Computed values

| Compound | Symmetry | Method | Result |
|---|---|---|---|
| K3CrW2O9 | P-3m1 | DFT-HSE06 | calculated least direct gap 3.39 eV; calculated band gap with spin-orbit coupling 3.09 eV |
| Sc3HfNi8 | R3m | DFT-r2SCAN | nearest neighbours (Ni–Ni) 2.41 Å; nearest neighbours (Hf–Ni) 2.81 Å; nearest neighbours (Sc–Ni) 2.81 Å |
| K2SnI4 | Cmmm | r2SCAN+rVV10 | mean Bader basin volume (K) 22.6 Å³; mean Bader basin volume (Sn) 25.9 Å³; mean Bader basin volume (I) 56.1 Å³ |
| Pd5In3 | Pbam | DFT-r2SCAN | states at the Fermi level per eV per atom of its element (Pd 4d) 0.31; states at the Fermi level per eV per atom of its element (In 5s) 0.053; states at the Fermi level per eV per atom of its element (In 5p) 0.40 |
| In5I5Br | C2/m | r2SCAN+rVV10 | resistivity times mean free path along worst axis 233 ×10⁻¹⁶ Ω m² |
| Sr3NiInO6 | C2/c | r2SCAN+U | mean Bader basin volume (Sr) 15.9 Å³; mean Bader basin volume (Ni) 7.6 Å³; mean Bader basin volume (In) 13.0 Å³; mean Bader basin volume (O) 13.5 Å³ |
| Ce6SbS12 | R-3 | r2SCAN+rVV10 | mean Bader basin volume (Ce) 19.7 Å³; mean Bader basin volume (Sb) 17.1 Å³; mean Bader basin volume (S) 29.2 Å³ |
| SnMoF6 | P-1 | r2SCAN+U | volume 16 Å³/atom |
| Ag2HgSnF8 | P2/m | DFT-r2SCAN | r2SCAN gap without the coupling 1.16 eV |
| Rb3CeSb2Te6 | C2/m | r2SCAN+rVV10 | distance to the next valence band of its spin 0.70 eV; distance to the valence top of the other spin 0.70 eV |
| Sr6CdHf(BO3)6 | R-3 | DFT-r2SCAN | gap slope with pressure 97.4 meV/GPa; calculated gap slope with log volume -7.49 eV; calculated least direct gap slope with log volume -8.30 eV; hydrostatic bulk modulus 76.8 GPa |
| CuFeIBr3 | P1 | r2SCAN+U+rVV10 shifted to the HSE06 gap | refractive index at 589 nm (at 25° from b) 3.32; refractive index at 589 nm (at 29° from a) 3.40; refractive index at 589 nm (at 60° from c) 4.00 |